Computed values

Within DD-PBE0 on HSE06 geometries, the Cu_i–Zr_Hf center in m-hafnia (charge 0, spin 1/2, about C1 symmetry, nucleus: Hf with 7 O at 2.04 to 2.28 Å, 3.45 Å from the atom with the most spin) (remark: hardly checked against measurements for such a metal; this charge is never the stable one; the isotropic part lacks core polarization) is found to have an isotropic hyperfine coupling constant of ¹⁷⁷Hf of 39.2 MHz and a ¹⁷⁷Hf anisotropic hyperfine parameter b (A∥ = a + 2b) of 1.15 MHz.